Calculated properties

HISS gives tetragonal Ge2NiSnSr (I4mm, no. 107) an electronic density of states near the Fermi level (within about 0.4 eV) of 0.288 states/eV per atom.